DFT results

formula	symmetry	case	method	remark	result
orthorhombic BaCu2TiS4	I222	at 3 GPa	AM05	-	harmonic mean of the directional hole effective masses 0.376 m₀
orthorhombic Cd2Mg3S3Se2	Imm2	ε_biax = +0.8% in the (010) plane	BEEF-vdW	doubtful	harmonic mean of the directional hole effective masses 0.528 m₀
GeH2F2	C2/m	-	DFT (LDA)	doubtful: it relaxed to a cell whose proportions differ from the given one's by over 8%	harmonic mean of the directional hole effective masses 2.267 m₀
monoclinic ZrPt2Se6	C2/m	ε_biax = -1.2% in the (001) plane	TM	-	harmonic mean of the directional hole effective masses 0.522 m₀
rhombohedral Cd5Zn2S6Se	R3m	-2% axial strain in the [0001] direction	DFT-r2SCAN	-	harmonic mean of the directional hole effective masses 0.382 m₀; energy difference ΔE with respect to the unstrained lattice 2.616 meV atom⁻¹; axial stress under uniaxial loading (tensile positive) -1.583 GPa
monoclinic Lu2OS2	P21/c	at 7.5 GPa	DFT-PBEsol	-	harmonic mean of the directional hole effective masses 0.640 m₀
orthorhombic C2H6Cl5SeTa	Cmc21	at 0.5 GPa	r²SCAN+D3(BJ)	-	harmonic mean of the directional hole effective masses 3.858 m₀
rhombohedral MgSnC2N4	R-3m	-	DFT-r2SCAN	-	harmonic mean of the directional hole effective masses 3.545 m₀; Hill-averaged shear modulus G_H 19.56 GPa; Hill-averaged Young's modulus 54.18 GPa; elastic constant C11 82.80 GPa; elastic constant C12 49.64 GPa
triclinic C4H10N4S2	P-1	at 4 GPa	HSE06+D3	doubtful	harmonic mean of the directional hole effective masses 2.271 m₀
NaLi2AcBi2	P-3m1	-	mBEEF	-	harmonic mean of the directional hole effective masses 0.174 m₀
rhombohedral Na2SrBe2F8	R-3m	-	DFT-r2SCAN	doubtful	harmonic mean of the directional hole effective masses 4.140 m₀
cubic LiLuNiGe	F-43m	-	DFT-PBEsol	-	harmonic mean of the directional hole effective masses 0.301 m₀; Hill-averaged shear modulus G_H 61.45 GPa; Hill-averaged Young's modulus 154.2 GPa; elastic constant C11 172.6 GPa; elastic constant C12 70.74 GPa
wurtzite-kesterite Ag2ZnSiS4	-	at 6 GPa	DFT-r2SCAN	-	harmonic mean of the directional hole effective masses 0.803 m₀
triclinic LiSn2Cl5	P1	-	r²SCAN-L	doubtful	harmonic mean of the directional hole effective masses 1.165 m₀
monoclinic ScAgV2O7	C2	-	DFT-r2SCAN	-	harmonic mean of the directional hole effective masses 2.512 m₀
orthorhombic Ga2Al3N5	Imm2	-	DFT-r2SCAN	doubtful	harmonic mean of the directional hole effective masses 0.878 m₀
monoclinic Ba2La2O5	P21/c	-	SCAN	doubtful	harmonic mean of the directional hole effective masses 3.954 m₀
orthorhombic Pb2SeTe	Pmn21	-	rev-vdW-DF2	doubtful	harmonic mean of the directional hole effective masses 0.140 m₀
tetragonal scheelite BiVO4	I41/a	+0.8% biaxial strain in the (001) plane	WC	-	harmonic mean of the directional hole effective masses 1.178 m₀
O	P42/mnm	-	rVV10	-	harmonic mean of the directional hole effective masses 6.490 m₀; largest atomic spin magnetic moment 0.644 Bohr magnetons
triclinic C10H8ClN3	P-1	-	PBEsol+D3	doubtful	harmonic mean of the directional hole effective masses 4.512 m₀
Bi3In3ZrTe8	R-3m	-	DFT-r2SCAN	doubtful: the gap is so narrow that the bands may be inverted	harmonic mean of the directional hole effective masses 0.160 m₀
hexagonal CuH	P63mc	ε_biax = -1.2% in the (0001) plane	DFT-PBEsol	-	harmonic mean of the directional hole effective masses 0.458 m₀; energy difference ΔE with respect to the unstrained lattice 1.143 meV atom⁻¹; average in-plane stress (tensile positive) -1.813 GPa
orthorhombic InS	Pnnm	under +1.5% shear between [010] and [001]	mBEEF	-	harmonic mean of the directional hole effective masses 0.598 m₀
monoclinic Ge2SeTe	P21/m	-	DFT (LDA)	doubtful: the gap is so narrow that the bands may be inverted	harmonic mean of the directional hole effective masses 0.192 m₀
Zn2SSe	Cm	-	MS2	-	harmonic mean of the directional hole effective masses 0.445 m₀
rhombohedral TlGaF6	R-3	ε_biax = +1.5% in the (0001) plane	DFT-HSE06	doubtful	harmonic mean of the directional hole effective masses 1.936 m₀
tetragonal K2HgSiTe4	I-42m	+1.5% axial strain along [001] at fixed cross-section	mBJ	-	harmonic mean of the directional hole effective masses 0.970 m₀
orthorhombic SrCaPd2O6	Amm2	-	DFT-PBEsol	doubtful	harmonic mean of the directional hole effective masses 2.206 m₀
monoclinic NaMg2AlSeS3	Cm	+2% (010) biaxial strain, out-of-plane dimension fixed	DFT-r2SCAN	doubtful	harmonic mean of the directional hole effective masses 2.012 m₀
tetragonal YbFCl	P4/nmm	at 3 GPa	DFT-r2SCAN	-	harmonic mean of the directional hole effective masses 1.254 m₀; median of the optical transition energies 11.46 eV
tetragonal Sr4CuO5	I4/m	-	DFT-r2SCAN	doubtful	harmonic mean of the directional hole effective masses 1.699 m₀